DFT results

Within r²SCAN+rVV10, Hg1 I4 In2 Sn1 [C2/m] is found to have an average QTAIM atomic volume of Hg of 34.5 Å3, an average QTAIM atomic volume of In of 28.1 Å3, an average QTAIM atomic volume of Sn of 24.7 Å3 and an average QTAIM atomic volume of I of 44.2 Å3. Within r2SCAN meta-GGA, Pd7 Si4 Zr3 [C2/m] is found to have an average QTAIM atomic volume of Zr of 14.0 Å3, an average QTAIM atomic volume of Pd of 17.5 Å3 and an average QTAIM atomic volume of Si of 14.0 Å3.